Formula  Case  Functional  Remark  Result
B4 Al0.75Sc0.25N with 2.08% As occupancy of the anion site  stress-free, single Al36Sc12N47As special quasirandom structure, lowest-barrier path found without constraints for polarization reversal in 48 formula units  HSE06 on r2SCAN+rVV10 geometries  -  calculated band gap (at the transition state) 3.63 eV
cation–anion co-doped tetragonal HfO2 (P42/nmc) with Gd on 12.5% of cation sites and F on 6.25% of anion sites  fully relaxed Hf28Gd4O60F4 supercell, one special quasi-random structure  HSE06 hybrid DFT  not checked against measurements; the tetragonal cell is distorted, and is tetragonal only on average; 4f levels left out  calculated band gap (counting any defect levels) 6.17 eV
parallel bilayer of Bi2Te3 in AbCaB CaBcA stacking  stacking notation starts at the bottom, capitals mark anions  HSE06 on r2SCAN+rVV10 geometries  not checked against measurements  calculated band gap 1.06 eV
Sc,W co-doped antipolar orthorhombic Pbca Hf0.5Zr0.5O2 with 6.25% Sc and 3.12% W on the cation sites  fully relaxed Zr15Hf14Sc2WO64 supercell, one special quasi-random structure  HSE06 on r2SCAN+rVV10 geometries  not checked against measurements  calculated band gap (counting any defect levels) 4.01 eV
vacancy-compensated 12.5 cation% Y-doped HfO2 in the polar Pca21 structure (3.12% of O sites vacant, dopants grouped on neighbouring cation sites)  Hf28Y4O62 supercell, zero stress  HSE06 on r2SCAN+rVV10 geometries  not checked against measurements  calculated band gap (counting any defect levels) 5.62 eV
8-formula-unit SrTiO3 perovskite supercell with 6 Nd substituted for Sr and 6 Al for Ti  one quasi-random cell, stress-free, space group Amm2  DFT (PBEsol)  not checked against measurements; 4f levels left out  calculated band gap 2.92 eV
Ce-doped layered hexagonal ZnO with charge-compensating cation vacancies (Ce on 2.08%, vacancies on 2.08% of cation sites), layers held flat  fully relaxed Zn46CeO48 supercell, one special quasi-random structure  DFT (PBEsol)  the same calculation in HSE06 missed its lab check  calculated band gap (counting any defect levels) 0.73 eV
HfO2:Sc (Pca2₁, 6.25% cation-site substitution, 1.56% of O sites vacant for charge balance)  in-plane cell vectors of the polar phase's (111) plane scaled by +1% biaxial strain, own orientation of lowest energy, one special quasi-random Hf30Sc2O63 cell  r2SCAN+rVV10  not checked against measurements  calculated band gap (counting any defect levels) 3.93 eV
Al-doped layered hexagonal Zn0.67Mg0.33O with charge-compensating cation vacancies (Al on 4.17%, vacancies on 2.08% of cation sites), layers held flat  fully relaxed Zn29Mg16Al2O48 supercell, one special quasi-random structure  HSE06 on r2SCAN+rVV10 geometries  this method missed its lab check  calculated band gap (counting any defect levels) 3.16 eV
polar orthorhombic (Pca21) HfO2 with La on 6.25% of the cation sites and compensating vacancies on 1.56% of the O sites  (111) film at -1% biaxial strain, one quasi-random Hf30La2O63 cell, uniform polarization reversal through the tetragonal structure  HSE06 on r2SCAN+rVV10 geometries  the tetragonal structure is distorted  calculated band gap (at the transition state) 5.32 eV
o-ZrO2 (Pca2₁, polar) with 3.12% of O sites vacant and uncompensated  (001) epilayer, biaxial strain ε_∥ = +2%, cell contents Zr32O62  DFT (PBEsol)  not checked against measurements  calculated band gap (counting any defect levels) 1.23 eV
HfSSe (S-Hf-Se from the bottom) on HfSe2 bilayer in AbC BcA stacking  site order bottom to top, uppercase = anion, coherently strained layers  rev-vdW-DF2 with spin-orbit coupling  not checked against measurements; rough, as the gap is nearly or fully closed  calculated band gap 0.10 eV